DFT results

gas-phase ligand exchange between AlH(CH3)2 and Si2H6 to form AlH2(CH3) and CH3SiH2SiH3 / transition-state theory with Eckart tunneling on PBE0-D3(BJ)//ωB97X-D3(BJ) (remark: not checked against measurements) / log10 of the high-pressure-limit rate constant (cm³ molecule⁻¹ s⁻¹) at 100 °C -25.8 / log10 of the high-pressure-limit rate constant (cm³ molecule⁻¹ s⁻¹) at 200 °C -23.5 / log10 of the high-pressure-limit rate constant (cm³ molecule⁻¹ s⁻¹) at 300 °C -21.9 / log10 of the high-pressure-limit rate constant (cm³ molecule⁻¹ s⁻¹) at 400 °C -20.8
silicon, Se(Si)-V(Si) pair, charge 0, spin 1, about C3v symmetry, nucleus: Si with 4 Si at 2.36 Å, 3.96 Å from the atom with the most spin, mean of 3 alike / PBEsol on HSE06 geometries (remark: the ground state is unsure; the isotropic part lacks core polarization) / isotropic hyperfine interaction with the ²⁹Si nucleus -9.84 MHz / ²⁹Si dipolar hyperfine coupling T (A∥ = a_iso + 2T) -1.59 MHz
gas-phase reaction Mn(MeCp)(CO)3 + NH3 → Mn(NH2)(CO)3 + MeCpH / PBE0-D3(BJ) / absolute value of the TS imaginary frequency 426 cm^-1 / transition-state N-H bond length (bond being broken) 1.642 Å / transition-state Mn-C bond length (bond being broken) 3.187 Å / TS C-H bond distance (bond being made) 1.181 Å / TS Mn-N bond distance (bond being made) 1.977 Å
a-InGaZnO4, O atom (bonded to 2 In and 2 Ga; 2.58 Å from the defect) at an O vacancy holding one H (charge +1; as H on metal; the missing O was bonded to 1 In, 1 Ga and 1 Zn; nearest metals Ga at 2.0 Å, In at 2.3 Å, Zn at 2.5 Å, Ga at 2.8 Å and Ga at 3.2 Å) / HSE06 on r2SCAN geometries (remark: such values missed their lab check; a learned potential made the glass) / C_Q(¹⁷O) 3.07 MHz